Computed values

We ran r²SCAN+U on triclinic CoSb(PO₄)₂ (P-1) and found that its distance between the nearest phosphorus and oxygen atoms is 1.48 Å, its distance between the nearest cobalt and oxygen atoms is 1.92 Å and its distance between the nearest antimony and oxygen atoms is 1.95 Å.
When Li4GeV2SiO10 (P-4m2) is calculated with r²SCAN+U shifted to the HSE06 gap, the refractive index at 589 nm (E ⊥ c) is 1.79 and the refractive index along the c axis at 589 nm is 1.91.
When rhombohedral Ba₆PtAu₂In (R3) is calculated with r²SCAN, the V/N is 45.1 Å^3/atom.
When hexagonal Y₃CuAl₅ (P-62m) is calculated with r²SCAN, the real part of the dielectric function at 633 nm is 2.5 and the optical dielectric constant (imaginary part, 633 nm) is 26.
We ran HSE06 on Li7MnN4 (P42/nmc) and found that its computed minimum direct energy gap is 2.51 eV.
We ran r²SCAN on orthorhombic CoRh₅Al₆ (Immm) and found that its V/N is 13.0 Å^3/atom.
When tetragonal ScRhAuZn (I-4m2) is calculated with r²SCAN, the L* is 77, the CIE a* is -2, the b* (CIELAB color) is 1 and the CIELAB chroma C* is 2.
When monoclinic C₁₄H₁₂CoN₄ (C2/c) is calculated with r²SCAN+rVV10, the computed minimum direct energy gap is 2.04 eV.